Q: What does r2SCAN on r2SCAN+rVV10 geometries give for a Pca2_1 HfO2 (001) slab in vacuum (6 cation layers) (polar axis c, in-plane lattice relaxed, with areas as cut, with 1 × (OH⁻ added on the positive face and H⁺ added on the negative face) per 26 Å² cell) (remark: not checked against measurements; rough, as the bare film leaves this phase)?
A: The energy change from the bare film (per pair of charges put on the faces, taking up H2O, negative if favorable) is -0.095 eV.

Task: estimate the one-shot HSE06 on r2SCAN+rVV10 orbitals and geometries result for a Pca2_1 ZrO2 (001) slab in vacuum (6 cation layers) (4 H2O added per 27 Å² cell on each of the two surfaces, polar c axis, (+) and (−) faces those of the as-cut slab) (remark: the same calculation in r2SCAN+rVV10 missed its lab check; the film left that phase as it relaxed, and what it became depends on the search; rough, as the bare film leaves this phase).
Answer: energy change from the bare film (per H2O taken up, negative if favorable) -0.939 eV